Q: What does r²SCAN give for Sc₃Y₅Sb₆As₂ [R-3m]?
A: The formation energy is -1.35 eV per atom.

Q: What does r²SCAN give for the Cr-Ir-Co-Sn compound CrIrCoSn [F-43m] (remark: doubtful: it includes the strain energy of another functional's geometry)?
A: The formation energy is -0.10 eV per atom.

Task: estimate the LDA result for Sn₂Hg₂STe₃ [Pmmm] (remark: doubtful: it includes the strain energy of another functional's geometry).
Answer: formation energy -0.24 eV per atom

Q: What does r²SCAN give for NbSn₂Al₃Ca₃O₁₄ [P321]?
A: The formation energy is -2.83 eV per atom.

Task: estimate the rSCAN result for zinc silver manganese oxide (ZnAg₂Mn₂O₆) [R-3] (remark: doubtful: it includes the strain energy of another functional's geometry).
Answer: formation energy -1.44 eV per atom

Task: estimate the HSE06 result for the Ir-Ga-Al compound IrGa₂Al₆ [P-62m].
Answer: formation energy -0.33 eV per atom

Task: estimate the PET-OMAD-S (machine-learned potential) result for magnesium mercury cadmium telluride (MgHgCdTe₃) [P3m1].
Answer: formation energy -0.44 eV per atom

Q: What does AM05 give for cobalt silicide (Co₂Si) [P6₃/mmc]?
A: The formation energy is -0.51 eV per atom.
In experiments on Co2Si (Co2Si type, orthorhombic, Pnma), the formation enthalpy is -27.6 kcal/mol.

Task: estimate the vdW-DF-cx result for LaRu2Zn2C [P4/mmm].
Answer: formation energy -0.34 eV per atom

Q: What does r²SCAN give for CuCaOTe [P4/nmm]?
A: The formation energy is -1.26 eV per atom.

Q: What does r²SCAN give for manganese gold cobalt germanide (MnAuCoGe) [F-43m]?
A: The formation energy is 0.03 eV per atom.

Task: estimate the GGA-PBEsol result for Hg₃Zn₃S₄Te₂ [P3m1].
Answer: formation energy -0.32 eV per atom